{"formula": "AlInCaSe₄", "sg": "I-4, tetragonal", "xc": "DFT-PBEsol", "mean electron effective mass [electron masses]": 0.25}
{"formula": "γ-TeO₂", "sg": "P2₁2₁2₁, orthorhombic", "case": "under uniaxial strain of +1% in the [001] direction", "xc": "rVV10", "mean electron effective mass [electron masses]": 0.62}
{"formula": "AlO", "sg": "P41212", "case": "on the lattice of GaO", "xc": "DFT-r2SCAN", "remark": "doubtful", "mean electron effective mass [electron masses]": 1.50}
{"formula": "Ga₂B₆N₅P₃", "sg": "P3m1, trigonal", "xc": "DFT-PBEsol", "remark": "doubtful: the gap is so narrow that the bands may be inverted", "mean electron effective mass [electron masses]": 0.40}
{"formula": "Ga3Al5P7As", "sg": "R3m", "case": "+1.5% biaxial strain in the (0001) plane, other dimensions held", "xc": "DFT-r2SCAN", "mean electron effective mass [electron masses]": 0.38}
{"formula": "GaY₃O₆", "sg": "Cmc2₁, orthorhombic", "case": "under uniaxial strain of +1.6% in the [100] direction", "xc": "DFT-r2SCAN", "mean electron effective mass [electron masses]": 0.48}
{"formula": "Sn₂MgPb₂Te₅", "sg": "R-3m, rhombohedral", "xc": "mBEEF", "mean electron effective mass [electron masses]": 0.15}
{"formula": "RbCdCO₃H", "sg": "P-6m2, hexagonal", "xc": "vdW-DF-cx", "mean electron effective mass [electron masses]": 0.32}
{"formula": "Ca2Ga2O5", "sg": "Ima2", "case": "+2% biaxial strain in the (001) plane, other dimensions held", "xc": "DFT-PBEsol", "mean electron effective mass [electron masses]": 0.29}
{"formula": "MgPb4SSe4", "sg": "I4/m", "case": "+0.5% biaxial strain in the (001) plane", "xc": "GLLB-SC", "mean electron effective mass [electron masses]": 0.24}
{"formula": "Zn4AtI7", "sg": "Cm", "xc": "DFT-r2SCAN", "remark": "doubtful", "mean electron effective mass [electron masses]": 0.40}
{"formula": "KRb5Cu2Br4", "sg": "C2/m", "xc": "r2SCAN+SOC", "remark": "doubtful", "mean electron effective mass [electron masses]": 0.76}
{"formula": "NbLi₃S₂Se₂", "sg": "Cmm2, orthorhombic", "xc": "DFT-PBEsol", "mean electron effective mass [electron masses]": 1.70}
{"formula": "HfSiO₄", "sg": "Cmmm, orthorhombic", "xc": "DFT-PBEsol", "mean electron effective mass [electron masses]": 0.53}
{"formula": "Be₄KAs₃", "sg": "P4/mmm, tetragonal", "xc": "BEEF-vdW", "mean electron effective mass [electron masses]": 0.42}
{"formula": "CaSr₂BaS₄", "sg": "Cmmm, orthorhombic", "case": "(001)-plane biaxial strain: -3%", "xc": "MS0", "remark": "doubtful", "mean electron effective mass [electron masses]": 0.44}
{"formula": "BaPbZr2O6", "sg": "Pmm2", "xc": "DFT-r2SCAN", "mean electron effective mass [electron masses]": 0.71}
{"formula": "BiAuO₂", "sg": "P2₁/m, monoclinic", "xc": "rev-vdW-DF2", "mean electron effective mass [electron masses]": 0.30}
{"formula": "C₁₂O₁₂Ru₄S₄", "sg": "I-43m, cubic", "case": "under 1.5 GPa", "xc": "TASK", "remark": "doubtful", "mean electron effective mass [electron masses]": 3.96}
{"formula": "C₆H₆O₇", "sg": "P2₁2₁2₁, orthorhombic", "xc": "TASK", "remark": "doubtful", "mean electron effective mass [electron masses]": 9.02}
{"formula": "Pb₆SSeTe₄", "sg": "Cm, monoclinic", "xc": "DFT-PBEsol", "remark": "doubtful", "mean electron effective mass [electron masses]": 0.14}
{"formula": "HfO3", "sg": "Cmcm", "case": "-1% biaxial strain in the (010) plane", "xc": "MS0", "mean electron effective mass [electron masses]": 0.90}
{"formula": "C₅H₄N₂O₃Se₂", "sg": "P-1, triclinic", "case": "under 2 GPa", "xc": "rVV10", "mean electron effective mass [electron masses]": 1.54}
{"formula": "SnLa₂BaO₆", "sg": "R-3, rhombohedral", "xc": "DFT-r2SCAN", "mean electron effective mass [electron masses]": 0.54}
{"formula": "trirutile Ta₂MgO₆", "case": "(001)-plane biaxial strain: -4.5%", "xc": "DFT (LDA)", "remark": "doubtful", "mean electron effective mass [electron masses]": 1.09}
{"formula": "SiC", "sg": "P3m1, trigonal", "xc": "DFT-r2SCAN", "mean electron effective mass [electron masses]": 0.35, "experiment": "SiC (alpha, wurtzite, P63mc): electron mass 0.6 m_e (300 K)"}
{"formula": "orthorhombic-I HfO2", "sg": "Pbca", "case": "+1.5% shear strain between [001] and [010]", "xc": "AK13", "mean electron effective mass [electron masses]": 1.51}
{"formula": "Ga₂S₂Te", "sg": "I4₁md, tetragonal", "case": "under uniaxial strain of +1% in the [100] direction", "xc": "DFT-r2SCAN", "remark": "doubtful", "mean electron effective mass [electron masses]": 0.44}
{"formula": "CF₅NS₂", "sg": "P-1, triclinic", "xc": "GLLB-SC", "remark": "doubtful", "mean electron effective mass [electron masses]": 7.91}
{"formula": "HfCa₆S₈", "sg": "Fm-3m, cubic", "case": "under uniaxial strain of -1.5% in the [111] direction", "xc": "WC", "mean electron effective mass [electron masses]": 0.52}
{"formula": "Mo₂WSe₆", "sg": "P-6m2, hexagonal", "case": "(0001)-plane biaxial strain: +3%", "xc": "rev-vdW-DF2", "mean electron effective mass [electron masses]": 0.71}
{"formula": "Na5InF8", "sg": "C2/m", "xc": "DFT-PBEsol", "remark": "doubtful: it relaxed to a cell whose proportions differ from the given one's by over 8%", "mean electron effective mass [electron masses]": 0.64}